{"compound": "SiSnTe3(10-13) surface", "space_group": "P-31m", "method": "r²SCAN+rVV10", "surface energy [J/m2]": 0.3}
{"compound": "AlAsO3", "space_group": "R-3", "system": "scheme: MBD-FI, parts: layers", "method": "the tool for HSE06 with many-body dispersion", "exfoliation energy in HSE06 without a dispersion term [meV/Å²]": -3.2}
{"compound": "AgC2LaO6", "space_group": "C2/c", "method": "DFT-HSE06", "calculated least direct gap [eV]": 5.01, "calculated band gap with spin-orbit coupling [eV]": 4.96}
{"compound": "CaLi2Se4Si", "space_group": "I-42m", "method": "r²SCAN+rVV10", "shear modulus [GPa]": 20, "Young's modulus [GPa]": 52}
{"compound": "BaNaSn", "space_group": "Imm2", "method": "HSE06 with spin-orbit coupling", "calculated band gap [eV]": 0.1}
{"compound": "K2P2S6", "space_group": "Immm", "method": "r²SCAN+rVV10", "formation energy [eV/atom]": -0.8}
{"compound": "MoTa2(102) surface", "space_group": "I4/mmm", "method": "DFT-r2SCAN", "work function [eV]": 4.3}
{"compound": "Lu2Ir5B4", "space_group": "Fmmm", "system": "(011) surface", "method": "DFT-r2SCAN", "work function [eV]": 4.3}
{"compound": "Ba2Bi2O5", "space_group": "P21/c", "method": "DFT-HSE06", "magnetic moment [μB/atom]": 0.0}
{"compound": "Ag2BeO4Si(100) surface", "space_group": "Pca21", "method": "DFT-r2SCAN", "surface energy [J/m2]": 0.8}
{"compound": "η-carbide-type OTi3Zn3", "method": "DFT-PBEsol", "formation energy [eV/atom]": -1.0}
{"compound": "CaCd3Se4", "space_group": "P-43m", "method": "r²SCAN+rVV10", "bulk modulus [GPa]": 48}
{"compound": "tetragonal dimanganese boride(211) surface", "space_group": "I4/mcm", "method": "DFT-r2SCAN", "remark": "on (211), next to Mn", "barrier to splitting adsorbed H2O in r2SCAN [eV]": 0.58, "energy of H2O's fragments side by side in r2SCAN [eV]": -1.82}
{"compound": "BiCaRh(010) surface", "space_group": "Pnma", "method": "r²SCAN+rVV10", "surface energy [J/m2]": 1.0}
{"compound": "YB3O6", "space_group": "C2/c", "method": "DFT-HSE06", "calculated band gap [eV]": 7.5}
{"compound": "PbSc2Se4", "space_group": "Pnma", "method": "DFT-HSE06", "calculated band gap [eV]": 2.0}